crystal & theory & result \\
\hline
Σ9 (114)[1-10] symmetric tilt grain boundary in rock-salt TaC & DFT-r2SCAN & minimum C-C distance 1.49 Å; nearest-neighbour C–Ta spacing (minimum) 2.07 Å; minimum Ta-Ta distance 2.93 Å \\
Σ11 (332)[1-10] symmetric tilt grain boundary in rock-salt TiC & DFT-r2SCAN & shortest C-C distance 1.34 Å; shortest C···Ti contact 2.00 Å; shortest Ti-Ti distance 2.86 Å \\
Σ19 (331)[1-10] symmetric tilt grain boundary in diamond-cubic C & DFT-r2SCAN & shortest C-C distance 1.47 Å \\